Simulation summary

Q: What does PBEsol give for ordered Bi₂Se₀.₅S₂.₅ (space group P2₁/m) (remark: doubtful)?
A: The directional harmonic mean hole mass ⟨1/mh*⟩⁻¹ is 0.949 mₑ.

Q: What does PBE+D3 give for a neutral phosphorus-site vacancy in Si₃P₄ (space group I4̄3d) (28-atom host supercell) (remark: doubtful: the average over energy may be far from the value at the Fermi level itself, and can even change the other way)?
A: The DOS within ~0.4 eV of EF is 0.301 states/eV per atom.

Task: estimate the PBEsol result for AlBNP (space group Cm).
Answer: DOS within ~0.2 eV of EF 0.130 states/eV per atom

Task: estimate the PBEsol result for rock-salt nickel monohydride(110) surface (t_film = 6.5 Å).
Answer: work function 4.54 eV

Task: estimate the PBEsol result for Pt₆SiGe₂ (space group P6̄) (remark: doubtful: the cell and its end members may not have kept one structure).
Answer: E_mix (ref. Pt₂Ge and Pt₂Si, both P6̄2m) 4.842 meV/atom

Q: What does RPBE give for ordered Hf₀.₅Zr₀.₅O₂(110) surface (space group I4₁/a) (t_film = 7.1 Å) (remark: doubtful: it includes the strain energy of another functional's geometry)?
A: The E_surf is 0.67 J m⁻².

Task: estimate the HSE06@PBE result for a nanosheet of WMoS₃Se (space group Cm) (thickness 1 layer).
Answer: computed Eg 2.21 eV

Q: What does PBEsol give for a neutral As-on-Ga antisite in InGaNAs (space group R3m) (28-atom cell)?
A: The average nearest-neighbor outward relaxation at the defect site is 0.009 Å and the maximum displacement of a host atom from its unrelaxed position is 0.066 Å.

Q: What does PBE give for Mg₆CdIn (space group P4/mmm)?
A: The volume per atom is 22.5 Å³/atom.

Task: estimate the PBE result for the (11-20) surface of MgZnO2 (space group P3m1) (6.6 Å film).
Answer: E_surf 1.09 J m⁻²

Task: estimate the PBEsol result for Li₂AlGa₂As (space group P3m1).
Answer: formation energy per atom -0.25 eV atom⁻¹

Task: estimate the PBEsol result for Cs2HgTeS (space group Pmc21).
Answer: ρ 5.047 g/cc, average distance from each atom to its closest neighbor 2.892 Å, lattice parameter a 4.767 Å, unit-cell edge length b 8.289 Å, lattice constant c 10.43 Å and average S nearest-neighbor distance 2.327 Å